Simulation summary

LDA run on BaN6(0 1 0) slab in P21/m, 6.5 Å thick layer finished: E_vac − E_CBM = 1.6 eV
BEEF-vdW run on Sn8Ge7Si in P1, lead on the tin site (site 3 of 8), 1 out of 16 finished: electronic DOS in a window of about ±0.4 eV centered on the Fermi energy = 0.127 states/eV per atom
r2SCAN run on Ti2VFe(1 1 0) slab in P4/mmm, 6.2 Å thick layer (remark: doubtful) finished: vacuum work function = 4.3 eV
PBEsol run on Sc3PtNi2(1 0 1) slab in P4/mmm, 12.0 Å thick layer finished: electronic DOS in a window of about ±0.2 eV centered on the Fermi energy = 0.703 states/eV per atom
r2SCAN run on Zr3InCN in P-3m1, neutral N vacancy, 36-atom cell finished: average outward breathing displacement of the defect's nearest neighbours = 0.065 Å, maximum atomic displacement in the host lattice = 0.075 Å
PET-OMat-S (machine-learned potential) run on InBP2 in P3m1 finished: bulk modulus K = 84 GPa
HSE06 run on Nb3TiC2Sn2 in P3m1 finished: electronic DOS in a window of about ±0.4 eV centered on the Fermi energy = 0.390 states/eV per atom
WC run on BaPdZnAl(11-20) slab in R3m, 10.9 Å thick layer finished: electronic DOS in a window of about ±0.2 eV centered on the Fermi energy = 0.696 states/eV per atom
OFR2 run on V2Ru2Ga(1 1 0) slab in Cmcm, 11.9 Å thick layer finished: vacuum work function = 3.8 eV
MACE-MPA-0 (machine-learned potential) run on MgCdZn4O6 in C2/m finished: Hill-averaged shear modulus GH = 57.77 GPa, Hill-averaged Young's modulus = 153.5 GPa, ν_VRH = 0.328, polycrystalline longitudinal sound velocity = 5.941 km/s, vt (polycrystal) = 3.005 km/s, Debye temperature from elastic constants = 455.3 K
WC run on Co5Ni2Al7 in C2/m, neutral Co-on-Ni antisite, 28-atom cell finished: electronic DOS in a window of about ±0.4 eV centered on the Fermi energy = 0.550 states/eV per atom, spin polarization near the Fermi level = 8.40 %, total spin moment per cell = 2.753 μB, maximum local spin moment = 0.328 μB
r²SCAN+rVV10 run on PbCdI4 in C2/m finished: calculated band-gap energy = 2.4 eV
r2SCAN run on beta-Mn3Al9Si, molybdenum on the manganese site, 1 out of 6 (remark: doubtful: the moment doesn't fit the electron count, so bands are partly filled on this k-mesh) finished: total spin moment per cell = 9.273 μB, maximum local spin moment = 2.155 μB
HSE06+D3 run on SnPt3S2Se6 in Pm, freestanding sheet, 2 ML finished: calculated band-gap energy = 1.5 eV
r2SCAN run on Mg3RuRh2Sn3 in P-62m finished: calculated band-gap energy = 0.0 eV
LDA run on Sn3Ge11 in R3m, indium on the tin site (site 2 of 3), 1 out of 9 finished: electronic DOS in a window of about ±0.4 eV centered on the Fermi energy = 0.113 states/eV per atom
vdW-DF-cx run on YSc2Rh3 in P4/mmm, neutral Rh vacancy (13-fold site), 24-atom cell, from the pure elements (remark: doubtful: it includes the strain energy of another functional's geometry) finished: E_f = 2.3 eV
HISS run on Nb5Cr4Al in P4/mmm finished: calculated band-gap energy = 0.0 eV
MEAM (force field) run on Pt3Cu(11-20) slab in R-3m, 4.1 Å thick layer finished: specific surface energy = 1.9 J/m²
rev-vdW-DF2 run on La2AgIn3 in P3m1, neutral In-on-Ag antisite, 36-atom cell, from the pure elements (remark: doubtful: it includes the strain energy of another functional's geometry) finished: E_f = -0.1 eV
r2SCAN run on VAu in P4/nmm, neutral carbon in an interstitial position, supercell size: 32 atoms finished: maximum atomic displacement in the host lattice = 0.242 Å
PBEsol+DMFT run on TiS3 in Cmcm finished: largest lasting magnetic moment of any d shell in the paramagnetic regime = 0.000 μB, maximum short-time (τ = 0) d-shell moment = 1.487 μB
optB86b-vdW run on rutile-type IrO2, selenium on the iridium site, 25% Se substitution finished: electronic DOS in a window of about ±0.4 eV centered on the Fermi energy = 0.462 states/eV per atom
r2SCAN run on SrPtPdO6 in P312, (11-20) surface, 5.2 Å film finished: average nearest-neighbor distance ⟨dNN⟩ = 1.913 Å, film thickness measured between the outermost atomic centers = 4.690 Å, smallest interatomic separation = 1.801 Å